Simulation summary

compound	system	theory	result
aqueous [Cu(C6H5O7)(H2O)]²⁻	roughly tetrahedral, singlet, ligand bound by 1 alcohol OH and 2 carboxyl O, protonated at coordinated alcohol O; ligand, in any protonation state: citrate	ωB97M-V/SMD//B3LYP-D4 with no outer waters	lowest Wiberg bond order from Cu to the ligand's carboxyl O 0.09; highest Wiberg bond order from Cu to the ligand's carboxyl O 0.14; Wiberg bond order from Cu to the ligand's alcohol OH 0.06; Wiberg bond order from Cu to water 0.16
[Cu(C2HO4)(H2O)2] dissolved in water	roughly seesaw, singlet, ligand bound by 2 carboxyl O, protonated at carboxyl O; ligand, in any protonation state: oxalate	ωB97M-V/SMD//B3LYP-D4 with no outer waters	lowest Wiberg bond order from Cu to the ligand's carboxyl O 0.04; highest Wiberg bond order from Cu to the ligand's carboxyl O 0.18; lowest Wiberg bond order from Cu to water 0.07; highest Wiberg bond order from Cu to water 0.16
aqueous [Cu(C10H12N2O8)]²⁻	distorted octahedral, doublet, ligand bound by 2 amine N and 4 carboxyl O; ligand, in any protonation state: ethylenediaminetetraacetate	ωB97M-V/SMD//B3LYP-D4 with no outer waters	lowest Wiberg bond order from Cu to the ligand's carboxyl O 0.14; highest Wiberg bond order from Cu to the ligand's carboxyl O 0.22; Wiberg bond order from Cu to the ligand's amine N 0.08
aqueous [Cu(C10H12N2O8)(H2O)]³⁻	distorted trigonal bipyramidal, singlet, ligand bound by 2 amine N and 2 carboxyl O; ligand, in any protonation state: ethylenediaminetetraacetate	ωB97M-V/SMD//B3LYP-D4 with no outer waters	lowest Wiberg bond order from Cu to the ligand's carboxyl O 0.08; highest Wiberg bond order from Cu to the ligand's carboxyl O 0.12; lowest Wiberg bond order from Cu to the ligand's amine N 0.07; highest Wiberg bond order from Cu to the ligand's amine N 0.08; Wiberg bond order from Cu to water 0.12